Calculated properties

Task: estimate the r2SCAN+rVV10 result for tetragonal Ag2CdSe4Si [No. 121].
Answer: magnetic moment 0.00 μB/atom

Task: estimate the r²SCAN result for hexagonal Nb3S6Ti [No. 182] (remark: the magnetic order is undecided).
Answer: magnetic moment 0.10 μB/atom

Task: estimate the r²SCAN result for tetragonal Si10TaV2W2 [No. 139].
Answer: magnetic moment 0.00 μB/atom

Task: estimate the r²SCAN result for trigonal N4Y3Zr2 [No. 164].
Answer: magnetic moment 0.00 μB/atom

Q: What does r2SCAN+rVV10 give for tetragonal As2InTe [No. 123]?
A: The magnetic moment is 0.00 μB/atom.

Q: What does r²SCAN give for krutaite (copper diselenide)?
A: The magnetic moment is 0.00 μB/atom.

Task: estimate the r²SCAN result for rhombohedral Ba6Nb4O18Sn [No. 166].
Answer: magnetic moment 0.00 μB/atom

Task: estimate the revTPSS result for hexagonal SiTa2V3 [No. 194].
Answer: magnetic moment 0.00 μB/atom

Q: What does r²SCAN give for orthorhombic Hf3NPb [No. 63]?
A: The magnetic moment is 0.00 μB/atom.

Task: estimate the r2SCANh result for ZnMoO4 [P2/c].
Answer: magnetic moment 0.00 μB/atom

Task: estimate the r2SCANh result for tetragonal strontium stannate.
Answer: magnetic moment 0.00 μB/atom

Task: estimate the PBEsol result for hexagonal MgNi3Si2 [No. 194].
Answer: magnetic moment 0.00 μB/atom

Task: estimate the rev-vdW-DF2 result for TlSrI3 [Cmcm].
Answer: magnetic moment 0.00 μB/atom

Task: estimate the r2SCAN0 result for tetragonal Cs3F6Y [No. 139].
Answer: magnetic moment 0.00 μB/atom

Q: What does r²SCAN give for La4ZrN4 [R-3m]?
A: The magnetic moment is 0.00 μB/atom.

Q: What does r2SCAN+U give for Ni2FePdO6 [R3] (remark: the magnetic order is undecided)?
A: The magnetic moment is 0.20 μB/atom.

Q: What does r²SCAN give for cubic Al12InMg16 [No. 217]?
A: The magnetic moment is 0.00 μB/atom.

Q: What does r2SCAN+rVV10 give for tetragonal AsCuIn2S2 [No. 119]?
A: The magnetic moment is 0.00 μB/atom.

Q: What does r²SCAN give for hexagonal Co3GeTa2 [No. 194]?
A: The magnetic moment is 0.00 μB/atom.

Task: estimate the r²SCAN result for cubic Hg2Ir2O7 [No. 227] (remark: the magnetic order is undecided).
Answer: magnetic moment 0.11 μB/atom

Q: What does r²SCAN give for tetragonal Al4NiZn [No. 140]?
A: The magnetic moment is 0.00 μB/atom.

Task: estimate the r2SCAN+rVV10 result for rhombohedral ErKTe2 [No. 166] (remark: 4f moments left out).
Answer: magnetic moment 0.00 μB/atom

Task: estimate the r²SCAN result for Ba7TiN6 [Pbcn].
Answer: magnetic moment 0.00 μB/atom

Q: What does LDA give for orthorhombic ScSe5 [No. 63]?
A: The magnetic moment is 0.00 μB/atom.